Simulation summary

With r2SCAN+rVV10, we obtain for monoclinic ordered AgAlTe1.5Se0.5 (No. 5) (absolute temperature 300 K) a frequency below which heat is carried in 100 nm grains (50%) of 35 cm-1 and a frequency below which heat is carried in 100 nm grains (90%) of 101 cm-1.
With r²SCAN, we obtain for triclinic Li2ZnW2O8 (No. 2) (absolute temperature 300 K) a frequency below which heat is carried in 100 nm grains (50%) of 72 cm-1 and a frequency below which heat is carried in 100 nm grains (90%) of 364 cm-1.
With r2SCAN+U, we obtain for monoclinic LiVP2O7 (lithium vanadium pyrophosphate) (No. 4) (absolute temperature 300 K) a frequency below which heat is carried in 100 nm grains (50%) of 75 cm-1 and a frequency below which heat is carried in 100 nm grains (90%) of 216 cm-1.
Calculations on monoclinic ErCl3 (erbium(III) chloride) (No. 12) (absolute temperature 300 K) with r2SCAN+rVV10 yield a frequency below which heat is carried in 100 nm grains (50%) of 33 cm-1 and a frequency below which heat is carried in 100 nm grains (90%) of 102 cm-1.
Calculations on monoclinic Na2Cr2TiS6 (No. 12) (absolute temperature 600 K) with r²SCAN yield a frequency below which heat is carried in 100 nm grains (50%) of 76 cm-1 and a frequency below which heat is carried in 100 nm grains (90%) of 205 cm-1.
With r2SCAN+U, we obtain for Ba4CoNbO8 (Cmmm) (at 600 K) a frequency below which heat is carried in 100 nm grains (50%) of 55 cm-1 and a frequency below which heat is carried in 100 nm grains (90%) of 252 cm-1.
With r2SCAN+rVV10, we obtain for tetragonal ZnInAlTe4 (No. 82) (absolute temperature 300 K) a frequency below which heat is carried in 100 nm grains (50%) of 37 cm-1 and a frequency below which heat is carried in 100 nm grains (90%) of 67 cm-1.
Calculations on tetragonal BeS (beryllium sulphide) (No. 136) (absolute temperature 600 K) with r²SCAN yield a frequency below which heat is carried in 100 nm grains (50%) of 167 cm-1 and a frequency below which heat is carried in 100 nm grains (90%) of 275 cm-1.
With r²SCAN, we obtain for rhombohedral CuCrS2 (copper chromium disulfide) (No. 160) (absolute temperature 300 K) a frequency below which heat is carried in 100 nm grains (50%) of 99 cm-1 and a frequency below which heat is carried in 100 nm grains (90%) of 210 cm-1.
Calculations on CsYHgSe3 (Cmcm) (at 300 K) with r2SCAN+rVV10 yield a frequency below which heat is carried in 100 nm grains (50%) of 42 cm-1 and a frequency below which heat is carried in 100 nm grains (90%) of 118 cm-1.
With r²SCAN, we obtain for TaNbO2N2 (C2/m) (at 600 K) a frequency below which heat is carried in 100 nm grains (50%) of 87 cm-1 and a frequency below which heat is carried in 100 nm grains (90%) of 456 cm-1.
Calculations on monoclinic NiCo2SiO4 (No. 8) (absolute temperature 300 K) with r2SCAN+U yield a frequency below which heat is carried in 100 nm grains (50%) of 78 cm-1 and a frequency below which heat is carried in 100 nm grains (90%) of 167 cm-1.
Calculations on orthorhombic CrBON (No. 26) (absolute temperature 600 K) with r²SCAN yield a frequency below which heat is carried in 100 nm grains (50%) of 214 cm-1 and a frequency below which heat is carried in 100 nm grains (90%) of 585 cm-1.
Calculations on MoSeS (P-6m2) (at 600 K) with r2SCAN+rVV10 yield a frequency below which heat is carried in 100 nm grains (50%) of 105 cm-1 and a frequency below which heat is carried in 100 nm grains (90%) of 167 cm-1.
With r²SCAN, we obtain for xenotime-type lutetium arsenate (absolute temperature 300 K) a frequency below which heat is carried in 100 nm grains (50%) of 80 cm-1 and a frequency below which heat is carried in 100 nm grains (90%) of 227 cm-1.
Calculations on rock-salt MnO (Fm-3m) (at 300 K) with r2SCAN+U yield a frequency below which heat is carried in 100 nm grains (50%) of 137 cm-1 and a frequency below which heat is carried in 100 nm grains (90%) of 273 cm-1.